First-principles data

1. cubic LaAlO3(110) (distorted by relaxation) on a rutile-type IrO2(100) substrate: r²SCAN+rVV10 (remark: an idealized interface; this method failed its lab check) inverse interface capacitance 1/C_i (ions relaxed) 1.7 m²/F, additional equivalent oxide thickness (EOT) including ionic relaxation 0.6 Å
2. body-centered cubic Mo(110) on a CrVO4-type InVO4(001) substrate: r²SCAN+rVV10 (remark: this method failed a lab check: work of separation) interfacial work of separation 2.21 J m-2
3. a-Ge0.9Sc0.1O1.42N0.35–4H-SiC interface: r²SCAN with hybrid band edges (remark: a learned potential made the glass; this method failed a lab check: barrier for electrons) E_c(Ge0.9Sc0.1O1.42N0.35) - E_c(4H-SiC) -0.193 eV
4. interface between V and BP(110): r²SCAN with HSE06 band edges (remark: this method failed a lab check: a barrier's change between two contacts on one III–V crystal; this method failed a lab check: a barrier's change between two nitrides or other such compounds on Si or Ge) n-type Schottky barrier 1.02 eV, p-type Schottky barrier 0.93 eV